First-principles data

* cubic NaIn₂GaF₆ (space group Fm3̄m), neutral Ga-on-Na antisite defect (GaNa), 40-atom supercell: r²SCAN mean outward shift of the defect site's first shell of neighbours 0.053 Å, largest shift of a host atom 0.053 Å
* hexagonal HfN (space group P6₃/mmc), neutral Hf-site vacancy (VHf), 36-atom supercell: r²SCAN mean outward shift of the defect site's first shell of neighbours 0.105 Å, largest shift of a host atom 0.108 Å
* monoclinic MgTiNb₂O₈ (space group C2), neutral O-site vacancy (VO) (site 4 of 4), 24-atom supercell: r²SCAN mean outward shift of the defect site's first shell of neighbours 0.137 Å, largest shift of a host atom 0.359 Å
* monoclinic CuZrI₆ (space group C2), neutral Zr-site vacancy (VZr), 32-atom supercell: r2SCAN+D3(BJ) mean outward shift of the defect site's first shell of neighbours -0.072 Å, largest shift of a host atom 1.039 Å
* Nb2VPd9 (space group P4/mmm), neutral V-on-Nb antisite, 24-atom cell: r²SCAN mean outward shift of the defect site's first shell of neighbours 0.008 Å, largest shift of a host atom 0.074 Å
* RbPb2Br5 (space group I4/mcm), neutral Pb vacancy, 32-atom cell: r²SCAN mean outward shift of the defect site's first shell of neighbours 0.237 Å, largest shift of a host atom 1.907 Å
* tetragonal Ba₂Pd₄ZnAs₃ (space group P4̄m2), neutral Zn-on-As antisite defect (ZnAs) (5-fold site), 30-atom supercell: r²SCAN mean outward shift of the defect site's first shell of neighbours 0.189 Å, largest shift of a host atom 0.238 Å
* tetragonal Ti₄SnTe₈ (space group I4̄m2), neutral Te-on-Ti antisite defect (TeTi), 26-atom supercell: r²SCAN mean outward shift of the defect site's first shell of neighbours 0.228 Å, largest shift of a host atom 0.861 Å
* TaW3SSe7 (space group Pm), neutral Se vacancy (site 1 of 7), 24-atom cell: r2SCAN+rVV10 mean outward shift of the defect site's first shell of neighbours -0.071 Å, largest shift of a host atom 0.101 Å
* tetragonal Ti₂Mn₂Rh₂GaAl (space group P4̄m2), neutral Rh-on-Ti antisite defect (RhTi) (site 2 of 2), 32-atom supercell: GGA-PBEsol mean outward shift of the defect site's first shell of neighbours 0.010 Å, largest shift of a host atom 0.084 Å
* tetragonal TiFe₂Co₅ (space group I4/mmm), neutral Co-site vacancy (VCo) (14-fold site), 32-atom supercell: GGA-PBEsol mean outward shift of the defect site's first shell of neighbours -0.006 Å, largest shift of a host atom 0.055 Å
* In3Al2P3As2 (space group Imm2), neutral In-on-As antisite (next to 4 In), 30-atom cell: r²SCAN mean outward shift of the defect site's first shell of neighbours 0.119 Å, largest shift of a host atom 0.192 Å
* triclinic BiSb₅SeTe₈ (space group P1), neutral Te-site vacancy (VTe) (site 8 of 8), 30-atom supercell: r2SCAN+D3(BJ) mean outward shift of the defect site's first shell of neighbours -0.130 Å, largest shift of a host atom 0.730 Å
* trigonal Co₂Al₂Ge (space group P3̄m1), neutral Ge-on-Al antisite defect (GeAl), 30-atom supercell: r²SCAN mean outward shift of the defect site's first shell of neighbours 0.003 Å, largest shift of a host atom 0.070 Å
* YMn2Si (space group R3m), neutral Si vacancy, 32-atom cell: GGA-PBEsol mean outward shift of the defect site's first shell of neighbours -0.040 Å, largest shift of a host atom 0.056 Å
* orthorhombic Na₃NbS₂Se₂ (space group Fmm2), neutral Nb-on-Na antisite defect (NbNa) (14-fold site), 32-atom supercell: HSE mean outward shift of the defect site's first shell of neighbours -0.164 Å, largest shift of a host atom 1.222 Å